First-principles data

According to r2SCAN+rVV10, an α-In₂Se₃ bilayer whose upper layer (4-fold side down) shifts laterally from BcCaB to CaAbC over an AcBbA lower layer (4-fold side up) (ε_xx = ε_yy = -4%, atomic planes listed from the bottom, A/B/C for anions and a/b/c for cations) (remark: not checked against measurements; a layer's own planes slip at some shifts, so it may keep its form only by symmetry) has an E_DW (shear wall, FK model) of 0.631 eV/nm, a tensile DW energy (FK model) of 1.201 eV/nm and a Frenkel–Kontorova soliton width for a tensile wall of 7.97 nm.
At the harmonic transition-state theory on rev-vdW-DF2 level, the reaction Ti(cyclo[CCHCHCHCH])(N(CH3)2)3* → Ti(N(CH3)2)3* + cyclo[CCHCHCHCH]* on Si-terminated C49-TiSi2(021) (axes a < c < b) (remark: this method missed its lab check on barriers) shows a log₁₀ of the forward rate constant k_f (s⁻¹) at 200 °C of 5.5, a log₁₀ of the forward rate constant k_f (s⁻¹) at 300 °C of 6.9, a log₁₀ of the forward rate constant k_f (s⁻¹) at 400 °C of 7.9 and a log10 of the reverse rate constant in s⁻¹ at 300 °C, per site at unit coverages of 1.4.